First-principles data

Formula & Symmetry & System & Theory & Remark & Result \\
\hline
Ni$_2$Si (dinickel silicide) & Pnma & substitutional rhodium on the nickel site (RhNi), lowest-energy inequivalent site, rich limits bounded by the elemental phases or spontaneous vacancy formation, competing compounds not considered & RPBE on r²SCAN geometries & not checked against measurements & heat of solution of bulk rhodium at the Ni-rich limit -0.39 eV; heat of solution of bulk rhodium at the Si-rich limit -1.16 eV \\
PtAl2 & Fm-3m & Re on Pt's site, rich limits set by the pure elements or spontaneous vacancies, ignoring other compounds & optB86b-vdW on r²SCAN geometries & not checked against measurements & heat of solution of bulk rhenium at the Pt-rich limit 3.41 eV; heat of solution of bulk rhenium at the Al-rich limit 0.76 eV \\
W atom dissolved interstitially in amorphous HfAl$_2$O$_5$ & - & charge state +2, E$_F$ at midgap, averaged over the lowest-energy site of each cell & PBEsol on r²SCAN geometries & not checked against measurements; a learned potential made the glass & solution energy relative to bulk W 3.20 eV; solution energy with a gas-phase W atom as reference -5.95 eV \\
Al (aluminum) & Fm-3m & P bound to a monovacancy, P coordination: 12 Al, incl. E$_f$(vacancy), P source: PH$_3$, H$_2$ released & DFT-r2SCAN & not checked against measurements & solution energy E$_{sol}$ excluding zero-point energy 0.71 eV; solution energy E$_{sol}$ including zero-point energy 0.48 eV \\
HfB$_2$ (hafnium diboride) & P6/mmm & substitutional rhodium on the boron site (RhB) & RPBE on r²SCAN geometries & not checked against measurements; may not be converged with the cell's size & Rh impurity formation energy, referenced to bulk Rh and bulk B 4.20 eV \\
Ni$_2$Al$_3$ & P-3m1 & one N atom captured by the Ni monovacancy, N neighboring 4 Al, incl. Ni vacancy formation, μ_N from N$_2$(g), μ_Ni from pure Ni & RPBE on rescaled r²SCAN geometries & not checked against measurements & solution energy E$_{sol}$ excluding zero-point energy 1.88 eV; solution energy including r2SCAN zero-point energy 1.89 eV \\
Ru$_2$Al$_3$ & I4/mmm & substitutional silicon on the aluminum site (SiAl), energetically preferred site among the inequivalent ones & DFT-r2SCAN & not checked against measurements & Si impurity formation energy, referenced to bulk Si and bulk Al -0.18 eV \\
Ti atom dissolved interstitially in amorphous W$_{50}$Si$_{20}$N$_{30}$ & - & optimized from starting points in the largest free-volume pockets, avg. over sites & RPBE on r²SCAN geometries & not checked against measurements; a learned potential made the glass; the glass settled further at some sites & solution energy relative to bulk Ti -1.16 eV \\
Ta$_4$N$_3$ & I4/mmm & titanium in an interstitial position (Ti$_{\mathrm{i}}$), rock-salt (B1) derivative with ordered vacancies & RPBE on r²SCAN geometries & not checked against measurements & solution energy of Ti relative to bulk Ti 6.63 eV \\
Pd$_2$Si (palladium silicide) & P-62m & substitutional zirconium on the silicon site (ZrSi), lowest-energy inequivalent site, rich limits bounded by the elemental phases or spontaneous vacancy formation, competing compounds not considered & PBEsol on r²SCAN geometries & not checked against measurements & heat of solution of bulk zirconium at the Pd-rich limit -1.46 eV; heat of solution of bulk zirconium at the Si-rich limit 0.84 eV \\
isolated Sb atom dissolved in sp²-bonded a-BN & - & charge state -1, E$_F$ at midgap, averaged over the lowest-energy site of each cell & DD-PBE0 on r²SCAN geometries & not checked against measurements; the glass is a bond-switching model; the guest binds to a flaw of the glass in some cells; an electronic state is unsure; the glass settled further in some cells & solution energy with a gas-phase Sb atom as reference -0.97 eV \\
Ta (tantalum) & Im-3m & iridium in an interstitial position (Ir$_{\mathrm{i}}$) & RPBE on r²SCAN geometries & not checked against measurements & solution energy of Ir relative to bulk Ir 2.52 eV \\